According to HSE06, Ti3Ni2Si3Ge (Cm) (with the lattice vectors of Hf3Ni2Si3Ge) has a calculated band gap Eg of 0.00 eV.
At the r2SCAN level, CrPd3 (I4/mmm) (at 2.5 GPa) shows a calculated band gap Eg of 0.00 eV.
At the optB88-vdW level, Ga2Al6N4Sb3As (Cm) (+1.5% uniaxial strain along [010]) shows a calculated band gap Eg of 0.00 eV.
According to GW (G₀W₀@HSE06), B-tantala ((100) plane strained biaxially by +2%, remaining dimensions unchanged) has a calculated band gap Eg of 4.94 eV. In experiments on unstrained Ta2O5 (phase not stated), the band gap is 4.2 eV (300 K).
At the rev-vdW-DF2 level, Bi4As2Se3 (P-3m1) (remark: doubtful: the gap is so narrow that the bands may be crossed or inverted) shows a calculated band gap Eg of 0.10 eV.
At the HSEsol level, Nb3Ni2 (P63/mmc) shows a calculated band gap Eg of 0.00 eV.
At the HSE06 level, BaCaRuAlO6 (F-43m) (remark: not the ground state) shows a calculated band gap Eg of 1.83 eV.
At the r2SCAN level, LaCu2BiO2Te2 (Cmm2) shows a calculated band gap Eg of 0.79 eV.
At the HSE06 level, Ag2CoSiTe4 (I-42m) (+1.6% biaxial strain parallel to (001)) shows a calculated band gap Eg of 0.80 eV.
According to HSEsol, RbKOsO2F4 (Cm) (at 16 GPa) has a calculated band gap Eg of 3.07 eV.
At the PBEsol level, Zn2PtO4 (Cmmm) shows a calculated band gap Eg of 1.11 eV.
According to SCAN, Li2Sn3GeTe6 (C2/m) has a calculated band gap Eg of 0.00 eV.